DFT results

NbTa₄C₅ (R3̄m), v(C)× (site 1 of 3), 40-atom supercell / DFT (PBEsol) / density of states within about 0.4 eV of the Fermi energy: 0.338 states/eV per atom